crystal, symmetry, system, theory, calculated smallest direct gap [eV]
AlHg2KS4, "I222, #23", "(001) face, film 12.7 angstroms in thickness", LDA, 1.782
Zn2Ge3O8, "C2/m, #12", "(100) face, film 4.8 angstroms in thickness", HISS, 5.686